First-principles data

monoclinic HfO2 in P21/c, Br on O's site, in its lowest form at each charge by HSE (remark: not checked against measurements) → charge-state transition level (+1/+3) referenced to the VBM 0.92 eV, pressure derivative of the (+3/+1) level position above the valence-band maximum -16 meV/GPa, pressure dependence of the (+3/+1) level depth below EC, d(EC − ET)/dP 17 meV/GPa
4H-silicon carbide, W_i center, spin state with total moment 0 μB for defect charge +2 and 1 μB for defect charge +1 by r²SCAN (remark: this method missed its lab check) → charge-state transition level (+1/+2) referenced to the VBM 0.87 eV, charge-state transition level (+1/+2) under the CBM 1.73 eV